DFT results

With DFT (r2SCAN), we obtain for bcc Mo Σ5 (310)[001] symmetrical tilt grain boundary with Mg impurity (substituting for Mo 2.1 Å from the boundary plane, one solute atom per 0.78 nm²) (remark: this method missed its lab check) an energy of the segregated solute minus that of the solute on a substitutional site in bulk Mo of -0.03 eV.